{"compound": "Au(111) + 13.7 F/nm² (adsorbed on the bare surface)", "system": "0.87 nm² cell", "method": "r2SCAN+rVV10", "remark": "a rebuilt layer, which a real surface needn't reach; from a provisional projection", "mean F-Au ICOHP (added F bonded to 1 Au) [eV]": -2.86, "mean F-Au bond order ICOBI (added F bonded to 1 Au)": 0.39}